Calculations on an ordered monolayer of the thiol C10H5F17S (R-SH → RS* + H*, R = 1H,1H,2H,2H-perfluorodecyl, H* on a surface anion) on pristine α-Al2O3(0001) (2.04 molecules per nm², 2 per cell) with BEEF-vdW on rev-vdW-DF2 geometries (remark: not checked against measurements; a surface atom has sunk, which raises the work function, and another form may be as low) yield a grafting energy per molecule from the vapour onto the ungrafted surface (favourable when negative) of -2.40 eV. With hybrid DFT (HSE06), we obtain for C on O's site next to interstitial Cu in α-quartz SiO2 [P3221] (charge +1, spin 1, about C1 symmetry, nucleus: O with 2 Si at 1.60 to 1.62 Å, 2.84 Å from the atom with the most spin) (remark: the ground state is unsure) a site-projected net spin of p character (PAW sphere) of 0.022 electrons. Calculations on the surface of amorphous InGaZnO4, initially clean, on which O atoms at an areal density of 1.7 nm⁻² have each been replaced with 2 Br (1.16 nm² cell) with r²SCAN+rVV10 (remark: one patch of a glass that a learned potential made) yield an E_VBM − E_vac for the upper half of the slab of -7.27 eV and a conduction band minimum of the slab's upper half relative to vacuum of -5.48 eV. Calculations on a Si atom (in C6H15O3Si; bonded to 3 O, and to O of the surface) of reacted Si(OEt)4 (split into C6H15O3Si (on Mo and O) and C2H5O (on Mo)) on p(2×1)-O/Mo(110) (0.5 ML, threefold hollow) (coverage 0.89 per nm²) with RPBE ΔSCF on r²SCAN+rVV10 geometries (remark: its lab check passed, but had no case like this; other products may be lower) yield an EB(Si 2p3/2) (EF = 0, calibrated to one experimental line) of 102.46 eV. With r²SCAN+rVV10, we obtain for the reaction Hf(OtBu)4 → Hf(OtBu)3* + OtBu* (Hf(OtBu)4 = tetrakis(tert-butoxo)hafnium) at a full inhibitor layer of aniline (bound by aniline → C6H6N* + ½ H2; 1.9 per nm²), less one molecule per cell, on clean Ru(0001) surface (1.57 nm² cell) (remark: not checked against measurements) an apparent barrier (transition state vs. separated reactants) of -1.21 eV, a ΔE‡ (from the adsorbed state) of 0.59 eV, a transition-state energy difference between the inhibited and uninhibited surfaces (inhibited − uninhibited, each at its best site) of 1.23 eV and an adsorbed-product state energy with respect to the isolated reactants of -1.93 eV. With r²SCAN+rVV10, we obtain for the band of the bend of CH bonded to two C (mixed with the C-C stretch of CH bonded to two C; the highest in wavenumber of 9 such; one mode per cell) at the reacting site after the step OH* + aniline → NHPh* + H2O on hydroxylated m-HfO2(-111) (2.3 terminal OH and 2.3 μ-OH per nm²) (1.3 nm² cell) (remark: such values missed their lab check in r2SCAN+rVV10; the product may have lower forms) a vibrational frequency in the harmonic approximation of 1511 cm⁻¹ and a harmonic freq. (deuterated, H → D) of 1402 cm⁻¹. Calculations on the H-transfer step from adsorbed CH2CNCH to the Ir(111) surface, CH2CNCH* → CH2CNC* + H* with RPBE//rev-vdW-DF2 yield a barrier height from the adsorbed reactant to the transition state of 0.80 eV. Calculations on one Au atom on a free-standing pristine TiS2 monolayer with the octahedral 1T structure (at the transition state for passing through) with r²SCAN+rVV10 yield an out-of-plane distance from the centre plane of the sheet of 0.00 angstrom, a Bader charge on the Au atom of -0.05 e, an atomic moment of gold by Hirshfeld analysis of 0.01 μB, a total spin moment M_tot of 1 μB, a nearest-neighbor Au–S distance of 2.34 angstrom and a nearest-neighbor Au–Ti distance of 2.51 angstrom. With hybrid DFT (HSE06), we obtain for manganese replacing yttrium in bixbyite Y2O3 (in its lowest form at each charge) (remark: not checked against measurements) an Ω_rel at q = 0 of -10.8 Å^3. With r²SCAN on HSE06 geometries, we obtain for a zirconium self-interstitial in baddeleyite (ZrO2) (charge +1, spin 1/2, about C1 symmetry, nucleus: Zr with 7 O at 2.06 to 2.33 Å and 1 Zr at 2.57 Å, 2.57 Å from the atom with the most spin) (remark: hardly checked against measurements for such a metal; the orbital term is left out, and may be large; the isotropic part lacks core polarization; in a test radical the isotropic part was over 25% off the all-electron value) an axial hyperfine parameter b of ⁹¹Zr (defined by A∥ = a + 2b) of 2.20 MHz.